r²SCAN gives the BaLaTe2(11-20) surface [R-3m] (9.3 Å slab) a work function of 2.52 eV. r²SCAN gives a neutral carbon interstitial in CGeRu2Y [Cmcm] (30-atom simulation cell) a density of states within about 0.4 eV of the Fermi level of 0.457 states/eV per atom.